DFT results

| Crystal | Theory | Remark | Result |
|---|---|---|---|
| Au(111)/BiTaO4(010) | r²SCAN+rVV10 with HSE06 band edges | this method failed a lab check: a barrier's change between two metals on one substrate | electron barrier 2.63 eV; hole barrier 1.58 eV |
| Al(111) on a LaAlO3(10−14) substrate | r²SCAN+rVV10 with HSE06 band edges | - | electron barrier 1.05 eV |
| HfRh on Si(001) | r²SCAN with HSE06 band edges | this method failed its lab check | electron barrier 0.44 eV; hole barrier 0.68 eV |
| Zr3Ir/GaAs(001) interface | r²SCAN with HSE06 band edges | this method failed its lab check | electron barrier 0.26 eV; hole barrier 0.97 eV |
| Ge–Be0.6Hf0.4O1.4 interface | r²SCAN with hybrid band edges | a learned potential made the glass; this method failed its lab check | electron barrier 3.262 eV; hole barrier 3.072 eV |
| In/Ga2AsSb(001) interface | r²SCAN with HSE06 band edges | this method failed a lab check: a barrier's change between two contacts on one III–V crystal; this method failed a lab check: a barrier's change between two nitrides or other such compounds on Si or Ge | electron barrier 0.27 eV; hole barrier 0.14 eV |
| Zr2Si/Si(111) interface, with interfacial Zn | r²SCAN with HSE06 band edges | this method failed its lab check | electron barrier 0.42 eV; hole barrier 0.70 eV |
| TaV2/AlGaN2(0001) interface | r²SCAN with HSE06 band edges | this method failed its lab check | electron barrier 1.86 eV; hole barrier 2.32 eV |
| GaN–Ca0.7Si0.3O1.3 interface | r²SCAN with hybrid band edges | a learned potential made the glass; this method failed a lab check: barrier for electrons | electron barrier 2.311 eV |
| Cu3Se2 on InGaP2(001) | r²SCAN with HSE06 band edges | this method failed its lab check | electron barrier 1.03 eV; hole barrier 0.71 eV |
| ScB2(11-20)/YN(100) | r²SCAN+rVV10 with HSE06 band edges | this method failed a lab check: a barrier's change between two metals on one substrate | electron barrier 0.03 eV; hole barrier 1.04 eV |
| 1L MoS2 on an Ir(100) electrode | r²SCAN+rVV10 with HSE06 band edges | this method failed a lab check: a barrier's change between two contacts, against spectra | electron barrier 0.855 eV; hole barrier 1.222 eV |